First-principles data

AlInGaTe₃ (space group C2/m, monoclinic) by DFT-PBEsol (remark: doubtful: the cell and its end members may not have kept one structure) → ΔE_mix vs. C2/m In₂GaTe₃ and C2/m Al₂GaTe₃ 4.264 meV/atom